Computed values

Hf1 Si2 Ti2 (P4/mbm), (100) surface, t_film = 3.4 Å by DFT-PBEsol => density of states within about 0.2 eV of the Fermi level 1.520 states/eV per atom
Mn2NiO8 (P-3), sheet, 2 layers by DFT-HSE06 => electron affinity 6.86 eV
ordered Sc₅Sb₁.₅As₁.₅ (P6̄2m), phosphorus-for-arsenic substitution (P_As), 1 out of 6 by DFT (LDA) (remark: doubtful: it includes the strain energy of another functional's geometry) => substitution energy -0.06 eV
ordered Pt₃Ge₁.₅Si₀.₅ (C2/m), neutral vacant platinum site (Va_Pt) (next to 3 Ge, 4 Pt and 2 Si), 30-atom host supercell, chemical potentials taken from the elemental phases by DFT-PBEsol => formation energy 1.08 eV